DFT results

1. Sr2Zn2O2SeS [P3m1], O vacancy, site 1c at 2/3 1/3 0.94, in the growth that favours it most: r2SCAN with HSE06 band edges (remark: further charges may be stable) E_form (EF at midgap) 1.60 eV
2. YPS₄ [I4₁/acd, #142], arsenic substitutional on sulfur, at (x, y, z) = (0.09, 0.11, 0.0), Wyckoff 32g: r2SCAN with HSE06 band edges (remark: further charges may be stable) luminescence band width at 300 K for capture of an electron by the defect with charge 0 0.56 eV